hybrid DFT (HSE06) run on Si dangling bond (backed by two N and one O) with an added SH near the Si₄O₅N₂/Si(001) interface, 4.1 Å into the amorphous Si4O5N2 from interface 1 (remark: one site in one model; the site was built around H, so may be tight; a lower structure may be missing; not checked against measurements) finished: passivation reaction energy (negative if exothermic) exchanging atoms with orthorhombic S8 and H2 molecules (Fermi level at mid-gap of Si) = 0.22 eV, reaction energy ΔE of defect + H₂S → passivated defect + 1/2 H₂ (Fermi level at Si midgap, negative when exothermic) = 0.65 eV
HISS run on single oxygen vacancy with an added SH unit near the amorphous SiO₂/amorphous InGaZnO₄ heterointerface, 0.8 Å into the amorphous InGaZnO4 from interface 1 (remark: one site in one model; a lower structure may be missing; the passivant doesn't stay bonded at the defect; includes a wider rearrangement of the stack; an unsure charge correction; not checked against measurements) finished: passivation reaction energy (negative if exothermic) exchanging atoms with orthorhombic S8 and H2 molecules (Fermi level at mid-gap of amorphous InGaZnO4) = -2.98 eV, DFT reaction energy of H₂S passivation with 1/2 H₂ by-product, E_F at mid-gap in amorphous InGaZnO₄ (negative values exothermic) = -2.48 eV